First-principles data

compound; method; first reactant's reacting Nb–N bond length [Å]; Mayer bond order of the reacting Nb-N bond in the first reactant; Hirshfeld charge q_Nb in reactant 1 [e]; reacting H-N bond distance in reactant 2 [Å]; Mayer bond index for the H-N bond that reacts in the second reactant
gas-phase protolysis Nb((CH3)3CN)(N(CH3)2)3 + N2H4 → Nb((CH3)3CN)(N(CH3)2)2(NH2NH) + HN(CH3)2; ωB97X-D3(BJ); 2.00; 0.85; 0.78; 1.02; 0.99